crystal, space group, functional, V/N [Å³ per atom]
tetragonal Y2Sr2Si2O, "I4/mmm, tetragonal", r2SCAN meta-GGA, 25.3